Simulation summary

SrIrO3 (strontium iridium oxide) (C2/c) was studied in r2SCAN meta-GGA, where its atomic volume equals 13 Å³ per atom.
Within r2SCAN meta-GGA, V3InC (vanadium indium carbide) (Cmcm) (remark: metallic, and in good metals electrons carry most of the heat) is found to have a Pugh's ratio B/G of 1.74, a speed of sound (longitudinal) of 6.14 km/s, a shear sound velocity of 3.50 km/s, a mean acoustic wave velocity of 3.89 km/s, a characteristic Debye temperature Θ of 484 K and a minimum lattice thermal conductivity of 1.3 W/m·K.
Within r2SCAN meta-GGA, Ti3Nb2Zn3 (Immm) is found to have a calculated energy gap of 0.0 eV.
Within r2SCAN meta-GGA, YbRuRhGe2 (I-4m2) is found to have a resistivity × MFP, worst axis of 17.8 ×10⁻¹⁶ Ω m² and a degree of transport spin polarisation of 31 %.
HfTa2Sn (P21/m) was studied in r2SCAN meta-GGA, where its electric field gradient Vzz at Hf equals -13.6 ×10²¹ V/m², its quadrupole asymmetry parameter for hafnium equals 0.69, its Hf quadrupolar coupling constant CQ (absolute value) equals 1108 MHz, its highest Hf NQR frequency equals 226 MHz, its electric field gradient Vzz at Sn equals -2.55 ×10²¹ V/m² and its quadrupole asymmetry parameter for tin equals 0.97.
Within r2SCAN+rVV10, C14H18N12O8Zn (P-1) is found to have a bulk elastic modulus of 15 GPa.
Within r2SCAN meta-GGA, YTiSb (yttrium titanium antimonide) (P4/nmm) is found to have a bulk elastic modulus of 88 GPa.
Within r2SCAN meta-GGA, Ca2Ir4SnGe3 (calcium iridium tin germanide) (P-4m2) is found to have a real relative permittivity (n² − k²) at 633 nm of -5.4 and an imaginary part of the dielectric function at 633 nm of 16.
the Mg-Au-Sn compound Mg2Au6Sn (C2/m) was studied in r2SCAN meta-GGA (remark: elastically unstable), where its mass density equals 13.6 g/cm3.
the Nb-Ru-Zn compound Nb2Ru4Zn3 (P-3m1) was studied in r2SCAN meta-GGA, where its real relative permittivity (n² − k²) at 633 nm equals 17 and its imaginary part of the dielectric function at 633 nm equals 40.
FeMn2CaSr3O10 (I4mm) was studied in r2SCAN+U, where its calculated energy gap Eg in the insulating spin channel equals 1.14 eV.
the Pd-Au-Sn compound Pd4Au3Sn (I4/mmm) was studied in r2SCAN meta-GGA, where its 5p-projected electron count per Sn site in the occupied bands equals 2.5 and its normalized first moment of the occupied Sn 5p projected density of states about EF equals -4.48 eV.
Within r2SCAN+rVV10, the 121Sb Mössbauer effect in Rb5AuSb2 (rubidium gold antimonide) (R-3m) is found to have an isomeric shift of Sb referred to InSb of 0.99 mm/s, an electric quadrupole interaction parameter eQV_zz for antimony of -4.99 mm/s, an electric field gradient Vzz at Sb of 11.4 ×10²¹ V/m² and a quadrupole asymmetry parameter for antimony of 0.00.
Within r2SCAN+U, MgV2O4 (magnesium vanadium oxide) (P1) is found to have a Nv at 300 K of 2.2e+20 per cm³, an energy separation to the next valence band of the same spin of 0.13 eV and an energy offset to the valence-band maximum of the other spin channel of 0.14 eV.
Within r2SCAN meta-GGA, the Y-Mg-Rh compound Y2MgRh (P4/mmm) is found to have a bulk elastic modulus of 59 GPa.
Ba2InHfO6 (barium indium hafnium oxide) (Fm-3m) was studied in r2SCAN meta-GGA, where its local magnetic moment on O equals 0.17 μ_B.
Within r2SCAN+rVV10, Rb2Te2 (rubidium telluride) (P-62m) is found to have a Pugh's ratio B/G of 2.13, a speed of sound (longitudinal) of 2.46 km/s, a shear sound velocity of 1.32 km/s, a mean acoustic wave velocity of 1.47 km/s, a characteristic Debye temperature Θ of 122 K and a minimum lattice thermal conductivity of 0.22 W/m·K.
Within r2SCAN meta-GGA, the Cu-Au-Al compound Cu5AuAl2 (Pbam) is found to have an interband contribution to ε2 at 0.5 eV of 50, an interband contribution to ε2 at 0.75 eV of 12, an interband contribution to ε2 at 1 eV of 5.5, an interband contribution to ε2 at 1.25 eV of 3.3, an interband contribution to ε2 at 1.5 eV of 2.4 and an interband contribution to ε2 at 2 eV of 4.5.
Ce2PaO6 (P-3m1) was studied in r2SCAN meta-GGA, where its first-neighbor distance r(Pa–O) equals 2.17 Å and its first-neighbor distance r(Ce–O) equals 2.36 Å.
Within HSE06 hybrid DFT, Ba6N2Te3 (R-3c) is found to have a calculated Eg^dir of 2.45 eV, a calculated energy gap including spin-orbit interaction of 2.32 eV and a calculated Eg^dir (with SOC) of 2.35 eV.
The 119Sn Mössbauer effect in Ce2SnS5 (cerium tin sulfide) (Pbam) was studied in r2SCAN meta-GGA, where its Mössbauer quadrupole splitting of tin equals -0.28 mm/s.
Sr4SnTe5 (I4) was studied in r2SCAN+rVV10, where its in-plane (ab) electron effective mass equals 20 mₑ and its electron effective mass along [001] equals 0.085 mₑ.
Within r2SCAN meta-GGA, CsVO9S2 (P21/c) is found to have a bulk elastic modulus of 24 GPa.
Within r2SCAN meta-GGA, the Hf-Co compound Hf2Co3 (Cmce) is found to have a net magnetic moment μ of 0.0 μB/atom.
KNp2Se6 (potassium neptunium selenide) (Immm) was studied in r2SCAN+rVV10, where its absolute value of the spin moment μS at the Np site (SOC included) equals 3.27 μ_B and its total spin mag. moment incl. SO coupling equals 6.75 μB per formula unit.
Ti3MgLa2Sr2O12 (P21/c) was studied in r2SCAN meta-GGA, where its electron effective mass along [001] equals 0.48 mₑ and its me*[010] equals 0.52 mₑ.
Within r2SCAN shifted to the HSE06 gap, Li5CoH8 (lithium cobalt hydride) (Cmmm) is found to have a refractive index at 589 nm for light polarized along a of 1.85, a refractive index along the b axis at 589 nm of 1.83 and a refractive index nc at 589 nm of 1.85.
BaPd2Si (barium palladium silicide) (Pmmn) was studied in r2SCAN meta-GGA, where its Fermi-level DOS projected onto Ba 5d orbitals (per eV per Ba atom) equals 0.39, its Fermi-level DOS projected onto Pd 4d orbitals (per eV per Pd atom) equals 0.18 and its Fermi-level DOS projected onto Si 3p orbitals (per eV per Si atom) equals 0.43.
Within r2SCAN meta-GGA, SrPdSnGe2 (strontium palladium tin germanide) (I4mm) is found to have a Pd quadrupolar coupling constant CQ (absolute value) of 13.6 MHz, a highest Pd NQR frequency of 4.07 MHz, an electric field gradient Vzz at Sn of -7.74 ×10²¹ V/m², a quadrupole asymmetry parameter for tin of 0.00, an electric field gradient Vzz at Ge of 9.24 ×10²¹ V/m² and a quadrupole asymmetry parameter for germanium of 0.20.
AgCu2F6 (silver copper fluoride) (C2/m) was studied in r2SCAN+U, where its maximum spin moment within an atomic sphere equals 0.79 μ_B.
SrYF5 (strontium yttrium fluoride) (P4/mmm) was studied in r2SCAN meta-GGA, where its first-neighbor distance r(Y–F) equals 2.27 Å and its first-neighbor distance r(Sr–F) equals 2.68 Å.
Within r2SCAN meta-GGA, Hf2NbRh5 (Pbam) is found to have a 5d-projected electron count per Hf site in the occupied bands of 2.8, a normalized first moment of the occupied Hf 5d projected density of states about EF of -3.29 eV, a 4d-projected electron count per Nb site in the occupied bands of 3.9, a normalized first moment of the occupied Nb 4d projected density of states about EF of -3.55 eV, a 4d-projected electron count per Rh site in the occupied bands of 8.3 and a normalized first moment of the occupied Rh 4d projected density of states about EF of -3.08 eV.